Calculated properties

## baddeleyite-type HfO2, complex of scandium replacing hafnium and interstitial hydrogen, charge -1, spin 1/2, about C1 symmetry, nucleus: Sc with 7 O at 2.10 to 2.23 Å and 1 H at 2.38 Å, part of the defect, 4.14 Å from the atom with the most spin
HSE06 hybrid DFT results
remark: transition-metal guests' couplings missed their lab check; this charge is never the stable one
isotropic ⁴⁵Sc hyperfine coupling constant A_iso: -0.41 MHz
⁴⁵Sc dipolar hyperfine coupling constant T (A∥ = a_iso + 2T): -0.64 MHz

## the aqueous cleavage of the Ge-Si bond of GeH(SiH3)2-SiH3 (a cluster model of SiGe) by HF2⁻ with NH4⁺, 3 further explicit waters, etchant at 1 mol/L, its parts already together, direct path with no adduct
r2SCAN-D4/SMD//B3LYP-D4 results
remark: this method missed its lab check; the change with temperature is unreliable; ωB97M-V's barriers for Ge and SiGe are far above those from measured etch rates
per-bond log10 TST rate (rate in s⁻¹) for 1 M preassociated etchant at T = 80 °C: -14.1

## perovskite BaTiO3 with 1 Al for Ti and 1 interstitial H in 8 formula units, lowest arrangement found, stress-free, space group P1
DD-PBE0 on r2SCAN+rVV10 geometries results
remark: not checked against measurements
calculated bandgap: 3.57 eV

## C on O's site near the interface of amorphous Al2O3 on β-Ga2O3(-201), 3.4 Å from interface 1 on the β-Ga2O3 side
HSE06 hybrid DFT results
remark: one site in one model; shallow levels aren't counted; includes a wider rearrangement of the stack; a more oxidized form may be more stable; its depth differs with its charge
favored defect charge state with the Fermi level at EV of β-Ga2O3: 4 e
ground-state charge q at the n-type limit (EF = CBM) of β-Ga2O3: -2 e

## solid Ba(C14H23)2(thf) (C14H23 has SMILES CC(C)c1cc(C(C)C)c(C(C)C)[cH-]1), molecular crystal, space group C2/c, 2 formula units per primitive cell, hypothetical packing copied from the Sr analogue
rev-vdW-DF2 results
remark: this method missed its lab check on differences between like compounds; this functional's sublimation energies depend on the pseudopotentials
solid-to-gas enthalpy change at 298 K: 184.2 kJ mol⁻¹

## Si2Ta [P6_222, hexagonal], vacancy-mediated migration of niobium, occupying the Ta lattice site, associated with a missing Ta atom
r2SCAN meta-GGA results
remark: this method missed its lab check; an upper bound
diffusion activation energy at constant vacancy concentration: 5.69 eV

## α-cristobalite SiO2(101) slab bearing 4.9 single silanols (≡Si-OH) per square nanometer of surface, band of the Si-O stretch of OH bonded to Si (mixed with the motion of the slab's own bonds; bend of OH bonded to Si; the higher in wavenumber of 2 such; 7 modes per cell) at the reacting site before the step Zr-O-H* + HfCl4 → Zr-O-HfCl3* + HCl (earlier: ZrCl4 binds at O-H and loses Cl as HCl, then H2O replaces the grafted group's Cl with OH, releasing HCl (three times)), 1.6 nm² surface cell
DFT (PBEsol) results
bond length averaged over the stretching bonds: 1.628 angstrom

## Ga7AlAs8 [F-43m], Ca on Ga's site, an ordered alloy, on the 24g site with 4 As neighbours at a mean 2.46 Å
HSE06 hybrid DFT results
remark: not checked against measurements
highest stable charge state: 0.00 e
lowest stable charge state: -1 e

## bromine transfer to the surface (SiBr4* → SiBr3* + Br*) on Si-terminated Mo3Si(110) with an initial Si adatom density of 11.8 nm⁻², supercell area of 1.35 nm²
RPBE//rev-vdW-DF2 results
remark: the surface itself rearranges; the saddle is mainly another motion than the bond's breaking
ETS − E(separately adsorbed products): 1.42 eV

## a bilayer of SnSSe (S-Sn-Se from the bottom) in AbC AcB stacking, sites lettered from the bottom, anions in capitals
r2SCAN+rVV10 results
remark: not checked against measurements
ΔV (top vacuum − bottom vacuum): 555.6 mV
transferred electron density Δn (bottom layer → top layer): 1.64 ×10¹² cm⁻²

## amorphous oxide of Ga and Zn in the atomic ratio 2:1, O atom (bonded to 1 Ga and 2 Zn; 2.79 Å from the defect) at an O vacancy holding one H (charge +1; as H on metal; the missing O was bonded to 2 Ga and 2 Zn; nearest metals Ga at 1.7 Å, Ga at 2.2 Å, Zn at 2.5 Å, Zn at 2.5 Å and Zn at 2.9 Å)
r2SCAN meta-GGA results
remark: such values missed their lab check; a learned potential made the glass
¹⁷O quadrupole coupling constant (C_Q): 5.27 MHz
EFG asymmetry parameter η: 0.60

## second transition state in the aqueous cleavage of the Si-N bond of Si(CH3)(NH2)2-NHSiH3 (a cluster model of SiCN) by HO2⁻ (keeping its O-O bond), 3 further explicit waters, etchant at 1 mol/L, associative path; at this point: H transfer
ωB97M-V/SMD//B3LYP-D4 results
WBI of the Si–N bond to the leaving group: 0.45
intrinsic atomic orbital (IAO) charge on the Si center: 1.63 e
q_IAO(leaving N): -1.05 e

## gaseous Si(OMe)4, name: tetramethoxysilane
binary-encounter-Bethe (BEB) theory on G0W0 levels//ωB97X-D3(BJ) results
remark: not checked against measurements
total electron-impact ionization cross section at 12 eV: 0.291 Å²
total electron-impact ionization cross section at 15 eV: 1.91 Å²
total electron-impact ionization cross section at 20 eV: 6.21 Å²
total electron-impact ionization cross section at 30 eV: 13.1 Å²
total electron-impact ionization cross section at 50 eV: 19.5 Å²
total electron-impact ionization cross section at 70 eV: 21.3 Å²

## baddeleyite (O2Zr), complex of germanium replacing zirconium and the oxygen self-interstitial, charge +1, spin 1/2, about C1 symmetry, nucleus: O with 4 Zr at 2.14 to 2.28 Å, 2.79 Å from the atom with the most spin
PBEsol on HSE06 geometries results
isotropic ¹⁷O hyperfine constant A_iso: -4.18 MHz
axial component of the ¹⁷O hyperfine tensor, (A∥ − A_iso)/2: -3.91 MHz
CQ(¹⁷O): -0.81 MHz
Voronoi spin population of the atom: 0.023 electrons

## regular arsenic-arsenic bond near the interface of Al2O3 with the arsenic-terminated (001) face of In0.5Ga0.5As, In0.5Ga0.5As side of interface 2 with Al2O3 (lower In0.5Ga0.5As(001) face, As-terminated), distance 1.2 Å
HSE06 hybrid DFT results
remark: one site in one model; shallow levels aren't counted; a lower state of another sort isn't counted
sole stable charge state within the In0.5Ga0.5As band gap: 0.00 e

## Ti [P63/mmc], Pb on Ti's site at the top of the slip by 1/3[-12-10] on (10-10)
PBEsol on r2SCAN geometries results
remark: not checked against measurements
segregation energy at the site closest to the fault plane (negative = bound): -0.150 eV
ΔE_seg (most favorable site near the fault, negative = segregation favored): -0.302 eV

## N on O's site with added F near the interface of amorphous Al2O3 on amorphous InGaZnO4, 0.2 Å into the amorphous InGaZnO4 from interface 1
r2SCAN meta-GGA results
remark: one site in one model; includes a wider rearrangement of the stack; its depth differs with its charge; not checked against measurements
binding energy with respect to atomic F (positive = exothermic binding) at EF = EV of amorphous InGaZnO4: 3.62 eV
binding energy of F relative to a free F atom (positive if bound), Fermi level at midgap of amorphous InGaZnO4: 4.37 eV

## amorphous oxide of In and Ga in the atomic ratio 2:1, O atom (bonded to 4 In; 3.88 Å from the defect) at an O vacancy (charge 0; the missing O was bonded to 2 In and 1 Ga; nearest metals In at 1.6 Å, Ga at 1.7 Å, In at 2.6 Å, In at 3.3 Å and In at 3.6 Å)
LAK on r2SCAN geometries results
remark: such values missed their lab check; a learned potential made the glass
¹⁷O quadrupole coupling constant (C_Q): 3.33 MHz

## porous methylated silica glass (SiCOH) containing two CH3 groups per three Si (modeled by Si27C18O45H54), reaction Si-CH3 + CH3OH → Si-OCH3 + CH4 of one molecule with one Si-CH3 bond, one bond chosen for a low TS, 1.84 Å long, coordination 3 O + 1 C at the attacked Si and 3 H + 1 Si at the leaving C, angles to the bond at that C 111°, 111°, 112°
r2SCAN+rVV10 results
remark: barely checked against measurements; the glass is a bond-switching model; probably about 0.2 eV too low, to judge by coupled cluster on molecules
transition-state energy relative to the gas-phase molecule and pristine glass: 1.47 eV
activation energy relative to the molecule's lowest-energy state next to the bond: 2.04 eV

## bilayer van der Waals heterostructure of MgCl2 on PtSe2 with parallel AbC AbC stacking, atomic planes listed from the bottom, A/B/C for anions, layers strained to share one in-plane unit cell
r2SCAN+rVV10 results
remark: not checked against measurements
calculated bandgap: 1.55 eV

## near-interface V_O–F complex for SiO2 on strain-relaxed Si0.5Ge0.5(001), 0.0 Å from interface 1 on the amorphous SiO2 side
HISS results
remark: one site in one model; not checked against measurements
F binding energy Eb (free-atom reference, EF at the Si0.5Ge0.5 VBM, positive = bound): 4.47 eV
BE w.r.t. free F atom (positive = bound, midgap EF in Si0.5Ge0.5): 3.88 eV

## Zr(OH)2Cl2···H2O precursor complex on the gas-phase protolysis pathway to Zr(OH)3Cl + HCl, in the singlet electronic state
ωB97X-D3(BJ) results
entropy change from the isolated reactants at 298 K and 1 bar: -142.1 J/(mol K)
Hirshfeld charge of the first reactant fragment: -0.19 e

## a Ga vacancy near the interface of SiO2 on GaN(1-100), 0.6 Å into the GaN from interface 2, at a site bonded to 3 N + 1 O, Fermi level at the VBM of GaN, against α-Ga
HISS results
remark: one site in one model; a nearby site is lower; a lower state of another sort isn't counted; not converged with the cell's size; a hybrid's energy for a metal is a doubtful reference; not checked against measurements
E_form(q = -2): 12.94 eV

## Rh [Fm-3m, cubic], randomly distributed substitutional Hf on Rh sites, defect-to-lattice-site ratio 2.9:100, frozen ions, orientationally averaged
r2SCAN + Kubo-Greenwood on PBEsol geometries results
electrical resistivity in the T → 0 limit: 8.5 μΩ-cm
specific residual resistivity of the defects ρ0/c: 2.9 μΩ cm per % of sites